[DFT (r2SCAN)] amorphous multicomponent oxide with In, Ga and Zn cations in a mole ratio of 3:2:1, In atom (bonded to 5 O; to 6 O without the defect; 2.46 Å from the defect) at an O vacancy holding one H (charge +1; as H on metal; the missing O was bonded to 2 In, 1 Ga and 1 Zn; nearest metals Ga at 1.8 Å, Zn at 2.1 Å, In at 2.2 Å, In at 2.5 Å and In at 3.4 Å) (remark: such values missed their lab check, which had only other elements; a learned potential made the glass): quadrupole coupling C_Q of ¹¹⁵In = -223 MHz, field-gradient asymmetry η = 0.63
[LAK on r2SCAN geometries] amorphous indium-gallium oxide (2:1 In:Ga), In atom (bonded to 5 O at 2.09 to 2.21 Å), pristine, quenched model 3 (remark: such values missed their lab check, which had only other elements; a learned potential made the glass): quadrupole coupling C_Q of ¹¹⁵In = 206 MHz
[r2SCAN with semicore states] amorphous In-Ga-Zn oxide (In:Ga:Zn = 2:3:1), In atom (bonded to 6 O at 2.07 to 2.40 Å), defect-free, quenched sample 4 (remark: such values missed their lab check, which had only other elements; a learned potential made the glass): quadrupole coupling C_Q of ¹¹⁵In = 269 MHz
[HSE06 on r2SCAN geometries] amorphous multicomponent oxide with In, Ga and Zn cations in a mole ratio of 3:1:1, In atom (bonded to 5 O; 3.98 Å from the defect) at an O vacancy with one H 2.7 Å away (charge -1; as H on metal; the missing O was bonded to 2 In and 1 Ga; the metals nearest to the vacant site are In at 1.5 Å, Ga at 1.7 Å, In at 2.9 Å, Zn at 3.2 Å and In at 3.3 Å) (remark: such values missed their lab check, which had only other elements; a learned potential made the glass; metals trap two of the electrons, and in HSE06 such forms are almost never as stable as charge +1; includes a lasting rearrangement of the glass): quadrupole coupling C_Q of ¹¹⁵In = -253 MHz
[HSE06 on r2SCAN geometries] amorphous In-Ga-Zn oxide (In:Ga:Zn = 2:1:1), In atom (bonded to 6 O; 3.90 Å from the defect) at two interstitial H from a split H2 (charge 0; as one H on metal and a hydroxyl; the metals nearest to either H are In at 1.7 Å, Zn at 2.5 Å, Ga at 2.6 Å, In at 2.6 Å and Ga at 3.0 Å) (remark: such values missed their lab check, which had only other elements; a learned potential made the glass; the structure isn't a minimum in HSE06): quadrupole coupling C_Q of ¹¹⁵In = -121 MHz
[HSE06 on r2SCAN geometries] amorphous In-Ga-Zn oxide (In:Ga:Zn = 1:1:2), In atom (bonded to 6 O; 3.62 Å from the defect) at interstitial H (charge -1; as a hydroxyl; nearest metals Zn at 2.5 Å, Zn at 2.6 Å, Zn at 2.6 Å, Zn at 2.6 Å and In at 2.7 Å) (remark: such values missed their lab check, which had only other elements; a learned potential made the glass; it may ionize in a larger cell; metals trap two of the electrons, and in HSE06 such forms are almost never as stable as charge +1; includes a lasting rearrangement of the glass): quadrupole coupling C_Q of ¹¹⁵In = 133 MHz
[LAK on r2SCAN geometries] amorphous multicomponent oxide with In, Ga and Zn cations in a mole ratio of 4:1:1, In atom (bonded to 5 O at 2.06 to 2.47 Å), pristine, quenched model 6 (remark: such values missed their lab check, which had only other elements; a learned potential made the glass): quadrupole coupling C_Q of ¹¹⁵In = -185 MHz
[HSE06 on r2SCAN geometries] amorphous indium-zinc oxide (2:1 In:Zn), In atom (neighbours O at 2.09, 2.16, 2.19, 2.23 and 2.32 Å; H at 1.87 Å; nearest metal In at 3.00 Å; 1.87 Å from the defect) at interstitial H (charge -1; as H on metal; nearest metals In at 1.9 Å, In at 1.9 Å, In at 2.5 Å, In at 3.1 Å and In at 3.4 Å) (remark: such values missed their lab check, which had only other elements; a learned potential made the glass; the structure isn't a minimum in HSE06; usually not the lowest form at this charge; includes a lasting rearrangement of the glass): quadrupole coupling C_Q of ¹¹⁵In = -171 MHz, field-gradient asymmetry η = 0.76
[HSE06 on r2SCAN geometries] amorphous In-Ga-Zn oxide (In:Ga:Zn = 5:1:3), In atom (neighbours O at 2.06, 2.09, 2.15 and 2.19 Å; H at 1.84 Å; nearest metal Zn at 3.15 Å; 1.84 Å from the defect) at an O vacancy holding two H (charge 0; as two H on metals; the missing O was bonded to 2 In and 2 Zn; nearest metals In at 2.1 Å, Zn at 2.3 Å, In at 2.4 Å, Zn at 2.6 Å and Zn at 3.7 Å) (remark: such values missed their lab check, which had only other elements; a learned potential made the glass): quadrupole coupling C_Q of ¹¹⁵In = -219 MHz, field-gradient asymmetry η = 0.62
[LAK on r2SCAN geometries] amorphous indium-zinc oxide (1:1 In:Zn), In atom (bonded to 5 O at 2.08 to 2.27 Å), pristine, quenched model 6 (remark: such values missed their lab check, which had only other elements; a learned potential made the glass): quadrupole coupling C_Q of ¹¹⁵In = -158 MHz
[HSE06 on r2SCAN geometries] amorphous multicomponent oxide with In, Ga and Zn cations in a mole ratio of 1:2:1, In atom (bonded to 5 O; 3.23 Å from the defect) at an O vacancy with one H 3.3 Å away (charge -1; as H on metal; the missing O was bonded to 2 Ga and 1 Zn; the metals nearest to the vacant site are In at 1.5 Å, Ga at 1.8 Å, Zn at 2.1 Å, In at 3.2 Å and Ga at 3.3 Å) (remark: such values missed their lab check, which had only other elements; a learned potential made the glass; metals trap two of the electrons, and in HSE06 such forms are almost never as stable as charge +1): quadrupole coupling C_Q of ¹¹⁵In = 251 MHz
[DFT (r2SCAN)] amorphous InGaZnO4 (cooled at 270 K/ps), In atom (bonded to 5 O; 2.06 Å from the defect) at an O vacancy (charge +2; the missing O was bonded to 1 In and 2 Ga; nearest metals Ga at 2.0 Å, In at 2.1 Å, In at 2.8 Å, Ga at 3.0 Å and Ga at 3.1 Å) (remark: such values missed their lab check, which had only other elements; a learned potential made the glass): quadrupole coupling C_Q of ¹¹⁵In = 251 MHz, field-gradient asymmetry η = 0.11
[LAK on r2SCAN geometries] amorphous multicomponent oxide with In, Ga and Zn cations in a mole ratio of 1:4:1, In atom (bonded to 5 O; 3.60 Å from the defect) at an O vacancy (charge +2; the missing O was bonded to 3 Ga; nearest metals Ga at 1.7 Å, Ga at 2.3 Å, Ga at 2.3 Å, Ga at 3.4 Å and Ga at 3.6 Å) (remark: such values missed their lab check, which had only other elements; a learned potential made the glass; the sign means little, as η is near 1): quadrupole coupling C_Q of ¹¹⁵In = -194 MHz
[DFT (r2SCAN)] amorphous indium-zinc oxide (1:3 In:Zn), In atom (bonded to 5 O; 3.88 Å from the defect) at an O vacancy with one H 4.1 Å away (charge -1; as H on metal; the missing O was bonded to 1 In and 3 Zn; the metals nearest to the vacant site are In at 1.4 Å, Zn at 1.8 Å, Zn at 2.1 Å, Zn at 2.7 Å and Zn at 3.3 Å) (remark: such values missed their lab check, which had only other elements; a learned potential made the glass; it may ionize in a larger cell; metals trap two of the electrons, and in HSE06 such forms are almost never as stable as charge +1): quadrupole coupling C_Q of ¹¹⁵In = -220 MHz, field-gradient asymmetry η = 0.77
[LAK on r2SCAN geometries] amorphous In-Ga oxide (In:Ga = 3:1), In atom (bonded to 4 O at 2.03 to 2.08 Å), defect-free, quenched sample 7 (remark: such values missed their lab check, which had only other elements; a learned potential made the glass): quadrupole coupling C_Q of ¹¹⁵In = -237 MHz
[LAK on r2SCAN geometries] amorphous indium-zinc oxide (1:2 In:Zn), In atom (bonded to 5 O at 2.07 to 2.51 Å), pristine, quenched model 6 (remark: such values missed their lab check, which had only other elements; a learned potential made the glass): quadrupole coupling C_Q of ¹¹⁵In = -145 MHz
[r2SCAN with semicore states] amorphous In-Ga-Zn oxide (In:Ga:Zn = 5:1:6), In atom (bonded to 6 O at 2.03 to 2.35 Å), defect-free, quenched sample 5 (remark: such values missed their lab check, which had only other elements; a learned potential made the glass): quadrupole coupling C_Q of ¹¹⁵In = -225 MHz
[LAK on r2SCAN geometries] amorphous In-Zn oxide (In:Zn = 5:1), In atom (bonded to 6 O at 2.16 to 2.32 Å), defect-free, quenched sample 5 (remark: such values missed their lab check, which had only other elements; a learned potential made the glass; the sign means little, as η is near 1): quadrupole coupling C_Q of ¹¹⁵In = -120 MHz
[LAK on r2SCAN geometries] amorphous In-Ga oxide (In:Ga = 1:2), In atom (bonded to 5 O; 2.50 Å from the defect) at interstitial H (charge -1; as H on metal; nearest metals Ga at 1.6 Å, In at 2.5 Å, Ga at 2.7 Å, Ga at 2.8 Å and In at 3.5 Å) (remark: such values missed their lab check, which had only other elements; a learned potential made the glass; usually not the lowest form at this charge; includes a lasting rearrangement of the glass): quadrupole coupling C_Q of ¹¹⁵In = 261 MHz
[LAK on r2SCAN geometries] amorphous In2O3, In atom (bonded to 6 O at 2.09 to 2.37 Å), defect-free, quenched sample 5 (remark: such values missed their lab check, which had only other elements; a learned potential made the glass): quadrupole coupling C_Q of ¹¹⁵In = 179 MHz
[LAK on r2SCAN geometries] amorphous multicomponent oxide with In, Ga and Zn cations in a mole ratio of 10:1:1, In atom (bonded to 5 O; 3.83 Å from the defect) at interstitial H (charge +1; as a hydroxyl; nearest metals In at 2.8 Å, In at 2.9 Å, In at 2.9 Å, In at 3.0 Å and In at 3.0 Å) (remark: such values missed their lab check, which had only other elements; a learned potential made the glass; includes a lasting rearrangement of the glass): quadrupole coupling C_Q of ¹¹⁵In = 254 MHz
[DFT (r2SCAN)] amorphous In-Ga-Zn oxide (In:Ga:Zn = 2:1:2), In atom (bonded to 5 O; 3.04 Å from the defect) at interstitial H (charge -1; as a hydroxyl; nearest metals Zn at 2.4 Å, In at 2.5 Å, Zn at 2.6 Å, Zn at 3.0 Å and In at 3.0 Å) (remark: such values missed their lab check, which had only other elements; a learned potential made the glass; it may ionize in a larger cell; metals trap two of the electrons, and in HSE06 such forms are almost never as stable as charge +1; includes a lasting rearrangement of the glass): quadrupole coupling C_Q of ¹¹⁵In = 193 MHz, field-gradient asymmetry η = 0.36
[LAK on r2SCAN geometries] amorphous In-Ga-Zn oxide (In:Ga:Zn = 2:1:3), In atom (bonded to 6 O; to 5 O without the defect; 3.34 Å from the defect) at interstitial H (charge -1; as H on metal; nearest metals Ga at 1.6 Å, Zn at 1.9 Å, Zn at 3.1 Å, In at 3.2 Å and In at 3.3 Å) (remark: such values missed their lab check, which had only other elements; a learned potential made the glass; usually not the lowest form at this charge; includes a lasting rearrangement of the glass): quadrupole coupling C_Q of ¹¹⁵In = 295 MHz